Relaxed structures from a DFT study of the reaction Si-C + H2S → Si-SH + H-C of one molecule with one Si-C bond in hydrogenated amorphous silicon carbide (SiC:H) with 42% H (modelled as Si40C44H60)

They can include metastable forms, forms that only their symmetry keeps from distorting, and reference structures, such as a clean host or a free molecule. Many lattices were held, and may come from another functional. Learned potentials proposed many of the starting structures, and made any amorphous part.

A cell of the film with the gas or its products, at a minimum along the reaction's path (44 C, 62 H, 1 S and 40 Si atoms), relaxed in r2SCAN+rVV10:
147
Lattice="11.5108 0.0147 0.3365 0.017 11.3964 0.351 0.337 0.3487 11.2962" pbc="T T T"
C 2.802 0.739 0.291
H 0.626 6.42 0.267
H 7.34 1.167 0.358
Si 1.029 1.405 0.439
H 10.126 3.755 0.437
H 6.583 7.969 0.529
H 8.889 6.127 0.599
C 4.317 3.57 0.707
C 7.951 0.426 0.922
C 11.066 0.266 1.01
Si 10.296 8.018 0.961
H 3.449 4.106 1.106
H 5.288 10.119 1.102
Si 9.524 1.419 1.232
H 6.894 5.307 1.395
H 4.947 3.253 1.544
C 9.39 6.508 1.499
Si 1.621 8.882 1.695
H 10.141 5.75 1.768
C 0.96 2.474 1.989
H 1.689 3.296 2.017
C 5.189 10.473 2.136
H 1.857 5.667 2.186
H 4.648 6.65 2.241
Si 6.668 0.105 2.296
Si 3.508 11.391 2.259
H 6.645 8.405 2.373
C 11.173 8.856 2.435
H 6.168 1.501 2.522
H 11.483 2.944 2.457
H 7.71 4.215 2.495
C 7.119 5.141 2.458
H 9.553 1.929 2.635
Si 2.255 7.011 2.688
H 8.232 8.947 2.769
Si 8.24 6.591 2.927
C 2.703 9.827 2.924
Si 10.956 10.631 2.874
H 6.172 4.958 2.959
H 3.69 2.231 3.073
C 4.125 7.163 3.064
C 7.429 8.272 3.125
Si 4.371 9.071 3.196
C 3.279 1.235 3.276
H 9.577 10.8 3.381
Si 1.428 1.427 3.54
H 11.344 4.907 3.803
C 0.581 11.122 4.019
H 3.766 0.857 4.184
H 4.068 4.794 4.234
C 1.183 7.676 4.178
Si 10.825 8.041 4.204
H 1.836 5.02 4.285
C 9.335 6.6 4.448
C 7.235 10.958 4.37
Si 1.751 9.646 4.493
H 8.266 11.278 4.524
H 0.54 3.371 4.636
H 6.595 0.161 4.702
Si 4.47 6.182 4.657
Si 6.877 9.146 4.723
H 8.484 3.673 4.751
H 6.423 4.792 4.865
Si 10.403 5.192 4.928
C 5.029 9.177 4.935
H 9.942 2.71 4.997
H 9.733 0.379 5.088
C 1.155 2.567 5.051
H 2.143 3.031 5.185
Si 1.547 6.157 5.186
C 9.429 3.625 5.308
C 6.231 5.766 5.326
H 4.434 3.495 5.449
H 4.775 8.205 5.387
H 5.927 2.266 5.505
H 4.472 0.239 5.756
Si 7.935 6.538 5.795
C 10.547 9.11 5.775
Si 10.96 10.989 5.768
C 3.152 6.556 6.048
H 5.927 5.475 6.343
C 7.524 8.271 6.278
Si 4.353 10.186 6.344
S 5.025 2.726 6.389
C 11.434 5.872 6.392
C 2.469 9.756 6.395
H 8.213 11.418 6.532
Si 0.538 2.09 6.775
H 3.399 5.819 6.831
Si 9.031 9.096 6.902
Si 11.349 7.73 6.987
Si 2.275 7.985 7.007
C 11.502 0.301 7.065
Si 9.121 3.725 7.142
C 8.375 5.477 7.368
C 8.433 10.84 7.433
H 5.353 7.08 7.518
H 8.09 2.76 7.621
H 1.68 4.546 7.669
H 7.362 5.181 7.705
Si 6.341 8.162 7.736
H 3.756 0.399 7.909
Si 11.736 4.878 7.934
C 5.451 9.795 7.865
Si 1.498 10.747 7.857
H 6.365 0.983 7.972
C 10.752 3.296 8.008
C 9.962 8.016 8.228
Si 6.845 10.969 8.434
Si 9.936 11.34 8.418
C 2.816 0.305 8.471
Si 2.119 2.053 8.587
H 4.179 3.612 8.666
Si 8.83 6.652 8.764
C 2.687 7.737 8.814
H 4.812 9.771 8.759
H 2.536 6.664 9.007
H 3.755 7.925 8.982
H 11.499 5.727 9.127
C 3.384 3.243 9.324
C 7.284 7.582 9.286
Si 10.381 9.372 9.437
C 0.615 10.006 9.403
C 9.876 0.823 9.674
H 2.806 4.118 9.658
Si 10.624 2.549 9.766
H 6.597 6.859 9.759
C 0.849 1.959 9.921
H 9.318 5.873 9.937
Si 1.662 8.65 10.091
C 7.198 10.578 10.209
H 5.495 1.874 10.452
H 11.458 6.94 10.484
H 4.758 10.947 10.452
Si 7.671 8.824 10.644
Si 3.315 11.159 10.596
H 6.337 10.947 10.766
Si 11.543 11.642 10.773
Si 4.2 2.5 10.867
C 0.478 7.509 10.913
C 9.466 9.34 11.101
Si 8.745 11.159 11.053
H 8.842 3.609 11.215
C 9.88 3.267 11.329
C 2.729 9.521 11.303
H 5.236 4.636 11.408
H 3.665 8.955 11.48

A cell of the film with the gas or its products, at a minimum along the reaction's path (44 C, 62 H, 1 S and 40 Si atoms), relaxed in r2SCAN+rVV10:
147
Lattice="11.5108 0.0147 0.3365 0.017 11.3964 0.351 0.337 0.3487 11.2962" pbc="T T T"
C 2.813 0.734 0.281
H 0.628 6.412 0.265
H 7.355 1.166 0.354
Si 1.044 1.405 0.437
H 10.137 3.755 0.44
H 6.59 7.961 0.53
C 4.188 3.645 0.634
H 8.888 6.123 0.6
H 3.27 4.206 0.841
C 7.962 0.423 0.919
C 11.081 0.266 1.006
Si 10.299 8.012 0.961
H 5.293 10.097 1.097
Si 9.534 1.416 1.232
H 6.91 5.266 1.405
C 9.39 6.502 1.5
H 4.681 3.413 1.583
Si 1.625 8.875 1.692
H 10.141 5.743 1.766
C 0.977 2.469 1.99
H 1.71 3.288 2.022
C 5.194 10.456 2.128
H 1.848 5.66 2.185
H 4.645 6.637 2.244
Si 3.517 11.379 2.248
Si 6.671 0.1 2.288
H 6.635 8.384 2.377
C 11.177 8.852 2.432
H 6.155 1.493 2.495
H 11.501 2.941 2.458
H 7.703 4.194 2.544
C 7.122 5.125 2.474
H 9.568 1.926 2.635
Si 2.252 7.002 2.686
H 8.221 8.938 2.758
Si 8.24 6.583 2.928
C 2.706 9.819 2.92
Si 10.965 10.63 2.869
H 6.167 4.959 2.967
H 3.709 2.215 3.071
C 4.122 7.151 3.065
C 7.425 8.261 3.125
Si 4.373 9.061 3.193
C 3.291 1.221 3.269
H 9.586 10.803 3.372
Si 1.441 1.419 3.539
H 11.34 4.895 3.805
C 0.589 11.117 4.016
H 3.781 0.826 4.168
C 1.182 7.67 4.175
Si 10.826 8.038 4.202
H 4.078 4.777 4.253
H 1.835 5.015 4.279
C 9.337 6.595 4.449
C 7.24 10.955 4.359
Si 1.753 9.636 4.489
H 8.277 11.264 4.501
H 0.565 3.367 4.636
H 6.622 0.182 4.687
Si 4.464 6.175 4.659
Si 6.878 9.15 4.718
H 8.48 3.648 4.768
H 6.433 4.808 4.874
Si 10.402 5.183 4.93
C 5.029 9.173 4.933
H 9.948 2.703 5.012
H 9.736 0.373 5.082
C 1.176 2.56 5.052
H 4.836 3.32 5.117
H 2.165 3.022 5.193
Si 1.546 6.149 5.182
C 9.43 3.618 5.317
C 6.23 5.78 5.332
H 4.783 8.2 5.388
H 4.422 0.228 5.748
Si 7.941 6.547 5.796
C 10.55 9.107 5.773
Si 10.964 10.986 5.763
S 5.425 2.456 5.971
C 3.149 6.545 6.049
C 7.527 8.278 6.278
Si 4.345 10.176 6.342
H 5.919 5.516 6.356
C 11.436 5.865 6.393
C 2.465 9.739 6.391
H 8.211 11.43 6.533
H 6.115 3.43 6.581
Si 0.551 2.081 6.773
H 3.389 5.799 6.824
Si 9.034 9.104 6.901
Si 11.35 7.725 6.985
Si 2.273 7.972 7.007
C 11.507 0.294 7.06
Si 9.136 3.727 7.15
C 8.381 5.48 7.369
C 8.435 10.85 7.433
H 5.351 7.095 7.518
Si 0.232 4.861 7.602
H 8.104 2.772 7.653
H 1.686 4.547 7.69
H 7.37 5.196 7.72
Si 6.345 8.173 7.734
H 3.758 0.385 7.903
C 5.454 9.806 7.862
Si 1.498 10.732 7.85
H 6.372 0.993 8.019
C 10.765 3.292 8.009
C 9.965 8.02 8.226
Si 6.851 10.977 8.44
Si 9.942 11.342 8.416
C 2.816 0.279 8.461
H 4.339 3.233 8.483
Si 2.135 2.03 8.576
Si 8.833 6.659 8.765
C 2.688 7.729 8.813
H 4.814 9.778 8.755
H 2.538 6.657 9.011
H 3.756 7.919 8.978
H 11.489 5.727 9.126
C 3.522 3.132 9.207
C 7.286 7.586 9.283
H 3.121 4.137 9.399
Si 10.384 9.373 9.438
C 0.618 10.001 9.402
C 9.89 0.823 9.674
Si 10.639 2.55 9.767
H 6.598 6.864 9.755
C 0.87 1.97 9.918
H 9.317 5.878 9.939
Si 1.664 8.644 10.089
C 7.207 10.575 10.213
H 4.766 10.949 10.443
H 11.46 6.936 10.482
H 5.566 1.879 10.596
Si 7.677 8.822 10.647
Si 3.321 11.149 10.588
H 6.35 10.951 10.772
Si 11.557 11.644 10.77
Si 4.223 2.488 10.855
C 0.48 7.503 10.912
C 9.472 9.336 11.101
Si 8.757 11.158 11.053
H 8.854 3.607 11.215
C 9.893 3.266 11.329
C 2.737 9.513 11.3
H 5.193 4.66 11.368
H 3.67 8.943 11.476

A cell of the film with the gas or its products, at a minimum along the reaction's path (44 C, 62 H, 1 S and 40 Si atoms), relaxed in r2SCAN+rVV10:
147
Lattice="11.5108 0.0147 0.3365 0.017 11.3964 0.351 0.337 0.3487 11.2962" pbc="T T T"
C 2.961 0.742 0.213
H 0.694 6.439 0.312
H 7.548 1.174 0.424
Si 1.219 1.431 0.506
C 4.169 3.736 0.455
H 3.225 4.29 0.523
H 10.259 3.765 0.566
H 6.669 8.008 0.579
H 8.986 6.15 0.67
C 8.141 0.403 0.964
Si 10.371 8.052 1.021
C 11.249 0.313 1.07
H 5.591 9.737 1.071
Si 9.685 1.418 1.331
H 4.559 3.586 1.466
H 6.961 5.282 1.476
C 9.472 6.539 1.575
Si 1.715 8.885 1.705
H 10.228 5.788 1.851
C 5.372 10.263 2.001
C 1.311 2.477 2.112
H 2.16 3.171 2.107
Si 3.758 11.249 2.055
H 0.416 3.118 2.185
H 1.897 5.659 2.237
H 6.275 1.4 2.307
H 4.697 6.597 2.303
H 6.712 8.397 2.409
C 7.201 5.134 2.538
C 11.266 8.905 2.482
H 7.808 4.219 2.588
Si 6.809 11.405 2.574
H 9.741 1.913 2.743
Si 2.309 7.005 2.719
H 8.295 8.941 2.808
H 4.115 2.069 2.885
C 2.819 9.836 2.907
Si 11.125 10.686 2.934
Si 8.301 6.606 2.987
C 4.073 1.003 3.08
H 6.264 4.944 3.056
C 4.175 7.132 3.112
C 7.486 8.274 3.167
Si 4.464 9.019 3.204
H 9.752 10.889 3.441
H 4.934 0.733 3.688
H 3.243 0.754 3.743
Si 1.326 1.635 3.867
H 11.199 4.824 3.859
C 0.737 11.18 4.126
C 1.242 7.68 4.204
Si 10.886 8.069 4.243
H 4.112 4.767 4.295
H 1.784 4.973 4.337
C 7.315 10.961 4.345
C 9.367 6.664 4.514
Si 1.879 9.682 4.511
H 8.366 11.234 4.461
H 6.73 0.226 4.666
Si 4.482 6.148 4.711
H 0.43 3.577 4.803
Si 6.934 9.169 4.752
H 9.216 2.885 4.857
C 0.217 2.531 5.035
H 6.404 4.794 4.975
Si 10.323 5.2 5.007
C 5.09 9.193 4.953
H 9.815 0.345 5.097
H 10.692 2.331 5.146
S 3.053 2.4 5.122
H 8.109 4.172 5.144
Si 1.549 6.144 5.221
C 9.1 3.805 5.426
C 6.235 5.778 5.423
H 4.847 8.22 5.412
H 4.553 0.277 5.765
H 2.367 3.322 5.82
C 10.608 9.123 5.811
Si 11.041 10.977 5.822
Si 7.954 6.587 5.867
C 3.157 6.53 6.085
C 7.568 8.324 6.325
H 5.925 5.518 6.448
C 11.43 5.875 6.437
C 2.546 9.756 6.415
Si 4.425 10.223 6.362
H 8.297 11.476 6.574
Si 0.387 2.109 6.848
H 3.404 5.797 6.87
Si 9.085 9.139 6.939
Si 11.387 7.745 7.025
Si 2.321 7.984 7.025
C 11.539 0.277 7.122
Si 9.031 3.788 7.294
C 8.376 5.57 7.482
C 8.493 10.891 7.478
H 5.401 7.14 7.57
H 7.985 2.87 7.832
H 1.631 4.558 7.802
H 7.352 5.329 7.827
Si 6.389 8.225 7.782
H 3.769 0.454 7.853
C 5.509 9.85 7.894
Si 1.547 10.75 7.864
H 6.399 1.035 7.991
Si 11.693 4.902 8.005
C 10.677 3.338 8.13
H 4.446 2.995 8.29
C 10.017 8.069 8.273
C 2.843 0.33 8.431
Si 6.899 11.027 8.473
Si 9.993 11.362 8.483
Si 2.14 2.077 8.553
Si 8.868 6.738 8.847
C 2.728 7.732 8.834
H 4.853 9.818 8.773
C 3.65 3.09 9.042
H 2.558 6.661 9.025
H 3.799 7.901 9
H 3.415 4.158 9.147
H 11.435 5.782 9.17
C 7.324 7.67 9.34
C 0.691 10.028 9.443
Si 10.451 9.403 9.496
C 10 0.857 9.737
H 6.643 6.945 9.818
Si 10.684 2.601 9.877
C 0.961 2.053 9.983
H 9.342 5.975 10.037
Si 1.726 8.658 10.116
C 7.292 10.655 10.255
H 4.833 10.934 10.359
H 11.51 6.965 10.544
Si 3.394 11.161 10.528
H 5.704 1.957 10.55
Si 4.328 2.513 10.741
Si 7.736 8.889 10.696
H 6.463 11.06 10.836
Si 11.672 11.695 10.821
C 0.543 7.532 10.965
Si 8.877 11.179 11.083
H 5.218 4.727 11.215
C 9.543 9.357 11.153
C 2.819 9.535 11.302
H 8.951 3.638 11.403
C 9.99 3.287 11.469
H 3.754 8.966 11.47

A cell of the film after the reaction (44 C, 62 H, 1 S and 40 Si atoms), relaxed in r2SCAN+rVV10:
147
Lattice="11.5108 0.0147 0.3365 0.017 11.3964 0.351 0.337 0.3487 11.2962" pbc="T T T"
C 2.95 0.808 0.199
H 0.766 6.442 0.397
H 7.483 1.093 0.504
Si 1.183 1.405 0.485
H 10.223 3.742 0.541
H 9.009 6.107 0.697
H 6.694 7.948 0.675
C 8.14 0.354 1.018
C 11.228 0.266 1.071
Si 10.4 8.001 1.062
H 3.835 4.135 1.223
H 5.596 9.985 1.23
Si 9.671 1.393 1.323
H 7.008 5.216 1.462
C 9.484 6.494 1.609
H 5.023 2.162 1.673
Si 3.79 0.143 1.795
Si 1.761 9.022 1.769
H 10.233 5.738 1.895
C 1.146 2.408 2.105
H 0.151 2.87 2.203
H 1.846 3.249 2.165
H 1.935 5.811 2.212
C 5.392 10.466 2.193
H 4.704 6.769 2.321
C 4.345 1.821 2.467
C 7.196 5.077 2.536
H 6.593 8.253 2.525
C 11.265 8.871 2.513
H 3.546 2.547 2.56
H 7.766 4.142 2.625
H 6.673 1.434 2.732
H 9.714 1.887 2.735
Si 2.339 7.127 2.772
H 8.172 8.885 2.815
Si 6.945 11.411 2.774
Si 11.037 10.633 2.932
H 6.228 4.926 3.012
Si 8.297 6.544 3.014
C 2.845 10.047 3.009
C 4.196 7.257 3.169
C 7.423 8.182 3.23
Si 4.473 9.173 3.301
H 4.93 1.854 3.379
H 9.649 10.841 3.382
Si 1.246 1.449 3.793
H 11.259 4.778 3.878
C 0.59 11.092 4.123
H 4.102 4.815 4.239
H 1.836 5.04 4.297
C 1.262 7.727 4.258
Si 10.889 8.049 4.281
H 3.771 0.62 4.453
C 9.373 6.596 4.54
C 7.407 10.819 4.495
Si 1.857 9.717 4.579
Si 4.505 6.175 4.72
H 8.451 11.069 4.671
H 9.35 2.756 4.933
H 1.077 3.518 4.898
H 6.404 4.747 4.934
Si 6.932 9.059 4.851
S 2.985 1.52 5.04
C 0.489 2.602 5.046
Si 10.37 5.147 5.014
H 10.988 2.83 5.077
H 8.181 4.026 5.08
C 5.093 9.204 5.059
H 6.818 11.483 5.146
H 9.757 0.352 5.179
Si 1.58 6.164 5.238
C 9.173 3.714 5.428
C 6.249 5.713 5.424
H 4.756 8.231 5.451
Si 7.967 6.494 5.906
C 10.561 9.072 5.862
Si 10.963 10.933 5.864
H 4.771 0.19 6.074
C 3.184 6.528 6.114
H 5.926 5.417 6.437
C 11.462 5.842 6.443
C 7.553 8.204 6.415
C 2.551 9.74 6.48
Si 4.457 10.148 6.528
H 8.235 11.373 6.659
Si 0.426 2.066 6.835
H 3.424 5.774 6.88
Si 9.062 9.048 7.011
C 11.516 0.244 7.141
Si 11.387 7.702 7.061
Si 2.323 7.962 7.077
Si 9.06 3.714 7.29
C 8.391 5.479 7.512
C 8.463 10.79 7.554
H 5.434 6.962 7.694
H 8.029 2.766 7.804
H 1.668 4.48 7.758
H 3.757 0.405 7.869
H 7.369 5.236 7.86
Si 6.401 8.07 7.892
Si 1.537 10.719 7.898
Si 11.735 4.846 7.997
C 5.506 9.679 8.044
H 6.347 0.893 8.072
C 10.707 3.286 8.115
H 4.467 2.705 8.194
C 10.027 7.99 8.329
C 2.838 0.288 8.458
Si 2.133 2.031 8.525
Si 9.978 11.297 8.52
Si 6.882 10.899 8.57
H 3.564 4.101 8.814
C 3.681 3.014 8.895
Si 8.905 6.631 8.896
C 2.731 7.702 8.889
H 4.869 9.643 8.938
H 3.808 7.829 9.042
H 2.524 6.639 9.085
H 11.515 5.719 9.178
C 7.367 7.544 9.443
Si 10.461 9.341 9.538
C 0.693 9.991 9.478
C 9.973 0.805 9.763
Si 10.675 2.551 9.863
H 6.702 6.813 9.933
C 0.947 2.012 9.965
H 9.416 5.843 10.052
Si 1.76 8.659 10.18
C 7.292 10.553 10.342
H 4.862 11.027 10.387
H 11.609 6.914 10.601
Si 3.416 11.202 10.558
H 5.652 2.339 10.732
Si 4.191 2.669 10.695
Si 7.765 8.797 10.779
Si 11.656 11.651 10.829
H 4.535 5.068 10.886
H 6.454 10.942 10.92
C 0.6 7.509 11.031
Si 8.874 11.117 11.141
C 9.566 9.302 11.202
H 2.874 4.683 11.322
C 2.852 9.583 11.348
C 9.972 3.25 11.448
H 8.926 3.582 11.371
C 3.917 4.367 11.464
H 3.789 9.022 11.536

A cell of the film with the gas or its products, at a minimum along the reaction's path (44 C, 62 H, 1 S and 40 Si atoms), relaxed in r2SCAN+rVV10:
147
Lattice="11.4474 0.0899 0.2457 0.0923 10.924 -0.1013 0.2457 -0.1011 11.2469" pbc="T T T"
C 1.96 2.433 0.2
Si 9.602 3.363 0.195
Si 3.1 0.92 0.254
H 2.849 9.434 0.353
H 6.323 9.355 0.374
C 2.195 10.317 0.388
C 3.369 5.379 0.482
H 5.427 0.503 0.959
C 9.503 5.026 1.046
Si 5.13 5.837 1
C 8.666 8.062 0.966
Si 10.504 8.641 0.992
C 10.627 2.025 1.083
H 7.381 2.736 1.079
H 10.499 5.441 1.254
H 4.807 7.247 1.298
H 11.315 7.467 1.417
Si 9.572 0.523 1.544
C 4.532 0.869 1.477
H 2.859 5.383 1.46
Si 0.796 2.43 1.728
H 5.261 3.622 1.793
H 4.782 1.82 1.949
H 9.046 4.819 2.028
Si 1.245 10.299 1.991
H 1.997 7.995 2.07
H 7.072 9.929 2.173
C 10.822 10.087 2.158
H 4.321 0.147 2.276
C 5.545 4.546 2.322
H 7.268 1.013 2.391
H 0.76 3.756 2.406
H 6.633 4.477 2.45
H 5.653 7.862 2.513
Si 7.786 8.722 2.636
C 8.269 1.111 2.826
H 6.767 6.552 2.78
C 2.096 8.83 2.776
C 1.373 1.063 2.886
H 8.473 2.184 2.917
H 3.169 9.051 2.852
H 2.43 1.255 3.117
C 6.475 7.536 3.15
H 10.738 7.882 3.538
H 8.664 6.141 3.648
H 0.847 1.118 3.843
H 3.343 5.05 3.767
H 1.76 8.492 3.751
Si 10.469 9.302 3.853
H 4.456 1.963 3.987
Si 4.708 4.484 3.992
H 7.906 3.515 4.068
H 0.777 6.832 4.075
H 10.608 4.342 4.162
C 8.672 9.38 4.192
H 4.27 7.752 4.547
Si 8.299 0.413 4.582
H 10.59 1.493 4.608
C 4.593 2.745 4.742
C 8.764 6.239 4.736
H 5.116 9.921 4.657
Si 5.651 7.304 4.811
C 0.413 6.504 5.047
C 7.727 3.493 5.149
H 0.871 9.958 5.102
Si 10.453 5.414 5.201
H 3.369 9.548 5.192
C 5.594 5.525 5.271
C 9.851 1.361 5.404
H 2.012 2.105 5.451
H 1.218 5.952 5.536
Si 8.441 7.945 5.466
C 11.313 9.663 5.526
Si 7.42 5.249 5.603
Si 6.188 2.501 5.681
C 6.783 0.719 5.791
H 2.676 5.112 5.779
Si 5.926 9.986 5.919
S 2.743 8.67 5.989
Si 3.226 2.691 6.085
Si 9.232 3 6.148
C 6.666 8.189 6.118
H 8.214 9.944 6.292
Si 11.359 7.996 6.459
Si 10.4 10.939 6.54
C 3.078 4.479 6.571
H 2.29 9.65 6.79
C 10.276 4.543 6.858
Si 4.832 4.974 6.921
C 9.578 7.721 6.984
C 8.748 10.383 7.122
H 0.865 2.734 7.331
C 5.778 3.359 7.361
Si 7.572 0.909 7.508
H 2.479 4.612 7.472
C 7.624 5.652 7.476
H 4.502 8.918 7.479
C 4.987 9.889 7.501
H 1.546 6.725 7.569
H 4.207 10.624 7.647
C 8.505 2.514 7.717
C 3.451 1.833 7.792
Si 9.371 6.028 7.807
Si 6.59 7.246 7.845
C 0.881 7.565 7.802
H 2.961 0.86 7.86
H 4.029 7.029 8.019
H 1.546 8.379 8.108
Si 7.327 3.934 8.181
Si 11.478 3.894 8.169
C 4.925 6.409 8.156
Si 8.91 8.955 8.219
H 0.423 0.624 8.257
C 10.836 0.386 8.398
H 2.78 2.482 8.381
H 0.874 4.926 8.369
Si 5.129 2.17 8.669
Si 9.72 1.829 8.926
H 2.075 10.074 8.931
Si 6 9.968 9.03
C 6.522 0.817 9.07
C 7.319 8.571 9.14
H 4.876 6.017 9.181
H 2.707 4.177 9.478
C 9.874 6.276 9.675
Si 11.52 7.321 9.698
Si 10.221 10.065 9.664
C 10.876 3.018 9.794
H 10.364 5.311 9.898
H 3.9 0.698 10.132
H 1.033 6.391 10.231
H 5.075 9.686 10.156
Si 1.311 10.224 10.206
Si 8.004 1.167 10.294
C 5.062 3.079 10.328
H 6.614 6.363 10.259
Si 6.807 3.938 10.412
Si 0.585 1.702 10.549
C 11.432 8.992 10.555
Si 3.329 3.728 10.751
H 5.26 2.273 11.047
Si 7.904 9.047 11.013
C 8.97 10.656 11.044
C 6.902 5.702 11.091
H 3.176 6.12 11.177
C 7.992 2.76 11.297
Si 8.769 6.245 11.361

A cell of the film with the gas or its products, at a minimum along the reaction's path (44 C, 62 H, 1 S and 40 Si atoms), relaxed in r2SCAN+rVV10:
147
Lattice="11.4474 0.0899 0.2457 0.0923 10.924 -0.1013 0.2457 -0.1011 11.2469" pbc="T T T"
C 1.931 2.519 0.126
Si 3.057 0.994 0.21
H 6.314 9.421 0.345
C 3.407 5.411 0.443
H 2.82 9.515 0.381
C 2.158 10.394 0.406
H 5.372 0.503 0.869
Si 5.197 5.86 0.894
C 10.601 2.094 1.017
H 7.369 2.77 0.995
C 9.54 5.078 0.99
C 8.637 8.119 0.954
Si 10.486 8.716 0.988
H 10.56 5.455 1.151
H 4.923 7.269 1.218
C 4.516 0.947 1.394
H 2.939 5.361 1.438
H 11.318 7.55 1.4
Si 9.555 0.598 1.51
Si 0.756 2.551 1.645
H 5.507 3.635 1.587
H 4.825 1.914 1.79
H 9.123 4.889 1.992
Si 1.225 10.422 2.018
H 7.091 10.027 2.132
H 4.297 0.291 2.243
C 5.688 4.549 2.171
C 10.803 10.166 2.155
H 7.252 1.104 2.349
H 0.701 3.896 2.283
H 6.771 4.576 2.342
H 2.089 8.143 2.336
H 5.477 8.141 2.572
Si 7.728 8.791 2.623
H 6.486 6.732 2.746
C 1.331 1.226 2.832
C 8.249 1.184 2.795
H 8.463 2.254 2.905
C 2.172 9.068 2.923
H 3.23 9.362 2.893
H 2.393 1.414 3.04
C 6.295 7.723 3.163
H 3.39 4.891 3.443
H 10.722 7.952 3.512
H 8.542 6.22 3.614
H 4.851 1.839 3.743
H 0.822 1.313 3.796
Si 4.757 4.395 3.764
Si 10.449 9.367 3.838
H 7.868 3.623 4.029
H 0.741 6.91 4.048
H 1.939 8.828 3.958
H 10.545 4.428 4.131
C 8.639 9.429 4.18
Si 8.27 0.46 4.547
H 10.54 1.588 4.543
C 4.714 2.614 4.502
H 4.985 9.98 4.63
C 8.661 6.311 4.703
Si 5.502 7.369 4.835
H 4.112 7.885 4.796
C 0.363 6.581 5.016
C 7.696 3.569 5.11
H 2.453 4.43 5.088
C 5.492 5.516 5.09
H 0.923 9.962 5.143
Si 10.375 5.509 5.16
H 2.438 1.107 5.258
C 9.823 1.439 5.357
H 1.17 6.034 5.517
Si 8.34 8.006 5.458
C 11.328 9.728 5.503
Si 6.201 2.513 5.595
Si 7.305 5.319 5.57
C 6.747 0.737 5.756
Si 3.319 2.177 5.791
Si 5.81 10.035 5.875
C 2.835 3.919 5.972
Si 9.187 3.081 6.103
C 6.559 8.231 6.144
H 8.216 10.014 6.253
Si 11.263 8.073 6.414
Si 4.487 4.732 6.484
Si 10.32 0.104 6.594
H 2.171 4.145 6.802
C 10.182 4.643 6.823
C 9.495 7.784 6.941
S 3.488 6.506 7.077
C 8.764 10.469 7.065
H 0.689 2.73 7.191
C 5.65 3.404 7.247
Si 7.551 0.958 7.449
H 4.331 8.931 7.353
C 4.832 9.902 7.44
C 7.466 5.753 7.465
H 1.26 6.783 7.467
H 4.056 10.636 7.599
C 3.473 1.77 7.69
C 8.427 2.595 7.656
C 0.782 7.728 7.724
Si 9.26 6.108 7.779
H 1.603 8.44 7.872
H 2.877 0.899 7.973
Si 6.528 7.402 7.978
H 2.871 2.62 8.06
Si 11.415 3.946 8.086
Si 7.197 4.007 8.094
H 0.411 0.746 8.21
H 0.946 4.909 8.199
H 2.894 6.007 8.176
Si 8.928 9.064 8.175
C 10.831 0.486 8.351
Si 5.089 2.187 8.593
Si 9.673 1.905 8.856
H 2.074 10.105 8.937
C 6.485 0.865 8.982
H 4.196 7.798 9.012
Si 5.942 10.039 8.955
C 7.374 8.739 9.111
C 5.068 7.188 9.234
H 4.733 6.156 9.345
H 2.731 4.261 9.389
C 9.859 6.369 9.622
Si 11.488 7.462 9.634
Si 10.231 10.161 9.628
C 10.839 3.091 9.726
H 10.375 5.412 9.822
H 3.825 0.738 10.081
H 1.029 6.497 10.101
H 5.086 9.815 10.139
Si 7.982 1.199 10.225
C 5.037 3.106 10.25
H 6.763 6.323 10.154
H 5.44 7.546 10.197
Si 1.301 10.284 10.197
Si 6.796 3.954 10.335
Si 0.561 1.766 10.481
C 11.409 9.081 10.555
Si 3.326 3.789 10.676
H 5.226 2.298 10.966
C 6.981 5.697 11.018
Si 7.899 9.131 10.981
C 8.967 10.725 11.009
C 7.98 2.79 11.213
H 3.192 6.177 11.2
Si 8.797 6.296 11.33
Si 9.825 3.32 11.372
